Simulation summary

formula; symmetry; functional; result
LiBaBi; P4/nmm; r²SCAN+rVV10; magnetic moment 0.0 μB/atom
CaPt2CdH; P4/mmm; DFT (PBE); V/N 16 Å³/atom
orthorhombic Sr2Pt2Be; Immm; r2SCAN meta-GGA; computed bandgap 0.0 eV
PbInBr3; Cmcm; r2SCAN meta-GGA; V/N 35 Å³/atom